First-principles data

Calculations on solid Zr(C8H11)2Cl2 (C8H11 has SMILES Cc1c[c-](C)cc1C) (molecular crystal, space group C2/c, 2 formula units per primitive cell) with rev-vdW-DF2 (remark: this method missed its lab check on differences between like compounds; this functional's sublimation energies depend on the pseudopotentials) yield a static sublimation energy (no vibrations) of 138.2 kJ/mol, a sublimation enthalpy at 298 K (estimated as the static energy minus 2RT) of 133.2 kJ/mol, an energy to separate the crystal into unrelaxed molecules of 148.3 kJ/mol and an energy change of a free molecule on relaxing from its shape in the crystal of -10.1 kJ/mol.
With r²SCAN (VASP), we obtain for Hf solute atom at an Ge lattice site, coherent TB on (111), in germanium (Ge) in #227 (charge 0) (remark: not checked against measurements) a segregation energy (on the site nearest the fault plane, negative if bound) of -0.136 eV and a change in the fault energy per 1% of sites (estimated for a dilute random solution) of -4.3 mJ/m².